iron distannide (FeSn2) (Fddd); r2SCAN meta-GGA; density of states within about 0.4 eV of the Fermi level 0.478 states/eV per atom; spin polarisation near the Fermi level -20.51 %; shear modulus (Hill average) 40.47 GPa; Young's modulus (Hill average) 103.6 GPa; largest spin moment on one atom 2.672 μB; Poisson's ratio (Hill average) 0.280 [lab value: FeSn2 (tetragonal, I4/mcm): ordered moment 1.6 μB (for Fe, neutron diffraction)]
Ag3Pd3Sn2 (R3m), +6.75% shear strain between [0001] and [1-100]; DFT (PBEsol); density of states within about 0.2 eV of the Fermi level 0.324 states/eV per atom; energy relative to the unstrained cell 5.669 meV/atom; shear stress 1.608 GPa
Ni2AgCu3 (P4/mmm); DFT (PBEsol) (remark: without LO-TO splitting); highest zone-center phonon 275 cm-1
La2HfRh4Ge3 (P-4m2); DFT (PBEsol); volume 18.7 Å³/atom
B6PBi3Sb2 (P3m1), +2.4% uniaxial strain along [1-100]; r2SCAN meta-GGA; volume 18.6 Å³/atom
ThZrTiO6 (Cm), +0.8% uniaxial strain along [100]; HSE06 hybrid DFT; calculated smallest direct gap 5.127 eV; energy relative to the unstrained cell 0.465 meV/atom; uniaxial stress, positive in tension 1.368 GPa
ZnNi3S4 (P-43m); SOGGA; density of states within about 0.2 eV of the Fermi level 0.843 states/eV per atom
C2H6S2 (P212121), +1.5% shear strain between [100] and [010]; r2SCAN+D3(BJ); electron effective mass 1.39 m_e
In2Ga2PSb3 (P3m1), on the lattice of In2Ga2AsSb3; DFT (PBEsol); elastic constant C44 20.66 GPa; Poisson's ratio (Hill average) 0.274; longitudinal speed of sound in a polycrystal 3.753 km/s; transverse speed of sound in a polycrystal 2.095 km/s; elastic Debye temperature 223.2 K
Cd2GeSiP4 (I-4), on the lattice of Pb2GeSiP4; SCAN+rVV10; density of states within about 0.2 eV of the Fermi level 0.076 states/eV per atom
C26H12F6N2S4 (P-1); rVV10; formation energy -0.29 eV/atom
Cd5SeTe4 (I-4m2); DFT (PBEsol); bulk modulus 43 GPa
osmium tetraoxide (OsO4) (I-42m); ωB97X; calculated smallest direct gap 9.739 eV
Mg2Pt2ZnIn (P-4m2); MACE-MPA-0 (machine-learned potential) (remark: without LO-TO splitting); highest zone-center phonon 249 cm-1
BiSbS3, 2D sheet; DFT-LDA; ionization potential 6.12 eV
V2AuAl (I4/mmm); HSE06 hybrid DFT; formation energy -0.32 eV/atom
MoPt2 (Immm), +1% biaxial strain in the (010) plane; MEAM (force field); energy relative to the unstrained cell 3.096 meV/atom; mean in-plane stress, positive in tension 3.320 GPa
Ag2ZnSnSeTe3 (Cm), on the lattice of Ag2ZnSnSTe3; DFT (PBEsol); mean distance to the nearest neighbour 2.557 Å; mean distance from the Se site to its 4 nearest neighbours 2.537 Å
C15 EuRh2, -1.2% biaxial strain in the (001) plane; WC; magnetic moment 2.11 μB/atom
Mg2Pb3S3Se2 (R-3m); r2SCAN+SOC; hole mass (harmonic mean over directions) 0.235 m_e
WTeO6 (Cmmm), +0.8% biaxial strain in the (100) plane; r2SCAN meta-GGA; lattice constant a 7.294 Å; lattice constant b 12.78 Å; lattice constant c 7.628 Å; density 5.710 g/cm³; mean distance to the nearest neighbour 1.900 Å; shortest distance from O to its first shell of neighbours 1.885 Å
Hg2Cd3Se4Te (Imm2), +2% biaxial strain in the (100) plane, other dimensions held; Stillinger-Weber (force field); energy relative to the unstrained cell 8.154 meV/atom; mean in-plane stress, positive in tension 2.183 GPa
C4H14Br2CoN2O6 (P21/c), on the lattice of C4H14Cl2CoN2O6; HISS; magnetic moment 0.10 μB/atom
Sr2BiNbO6 (C2/m); r2SCAN meta-GGA; volume 14.8 Å³/atom
B2 PdAl, +1.6% biaxial strain in the (001) plane; DFT-LDA; calculated band gap 0.00 eV
barium vanadium trisulfide (BaVS3) (Pm-3m), at 2 GPa; DFT-LDA (remark: doubtful); largest spin moment on one atom 0.292 μB
Ca2ZnTe3 (Immm); DFT (PBEsol); bulk modulus 45 GPa
Ti3PtS8 (R-3m), at 1.5 GPa; r2SCAN+D3(BJ); change in volume -3.519 %
Pb2SnS2Te (P3m1); DFT (PBEsol); volume 27.2 Å³/atom
ZrNbCN (Pmma), +1% biaxial strain in the (001) plane, other dimensions held; r2SCAN meta-GGA; calculated band gap 0.00 eV
IrCoCu2Al6 (P3m1), +6.75% shear strain between [0001] and [1-100]; r2SCAN meta-GGA; mean distance to the nearest neighbour 2.432 Å; shortest distance from Ir to its first shell of neighbours 2.407 Å; longest distance from Ir to its first shell of neighbours 2.888 Å
HfZrMoO6 (Cm); r2SCAN meta-GGA; formation energy -3.18 eV/atom